Computed values

With r2SCAN, we obtain for the (010) surface of Ba2CuSn3 (Fmmm) (remark: on (010), next to Ba and Sn) a barrier to splitting gaseous H2 in r2SCAN of 0.03 eV, a barrier to splitting adsorbed H2 in r2SCAN of 0.18 eV, a transition-state energy for splitting H2 in r2SCAN of 0.03 eV and an energy of H2's fragments side by side in r2SCAN of -0.30 eV.
With DD-r2SCANH with spin-orbit coupling, we obtain for O4SrTlV (P2_12_12_1) a computed band gap of 5.08 eV.
Calculations on CaCd2Hg (Cmcm) with RPBE (remark: +0.40 eV and +0.24 eV on other faces) yield an adsorption energy of H by RPBE of 0.11 eV.
Calculations on AuCs3Pb4 (Pmmn) with r2SCAN yield a net moment of 0.00 μB/atom.
With r2SCAN+rVV10, we obtain for Er2InSe (Cmcm) an energy of formation of -1.30 eV/atom.
With r2SCAN+rVV10, we obtain for GaSiO3 (C2/c) a density-of-states mass of the electrons of 3.08 mₑ, a density-of-states mass of the holes of 5.41 mₑ, an electrons' least distance to the next band, among the states near their edge of 0.63 eV, an electron mass in the lightest direction of 1.39 mₑ, an electron mass in the heaviest direction of 4.91 mₑ and a distance from the electrons' edge to the other spin's of 0.00 eV.
Experimentally, FeNi4 (Fm-3m) has a work function of 5 eV. Calculations on the (151) surface of FeNi4 (Cmmm) with r2SCAN yield a work function of 5.01 eV.
In experiments on the (111) surface of Si (Fd-3m), the surface energy is 1.24 J/m² ((111) face, at low temperature). With r2SCAN+rVV10, we obtain for the (111) surface of Si (silicon) a surface energy of 1.91 J/m2.